Simulation summary

La3AuZn2, film with its surfaces parallel to the (110) planes, thickness ≈ 8 Å, Hg substituted for the outermost Au by HSE12s+SOC → electron work function 3.31 eV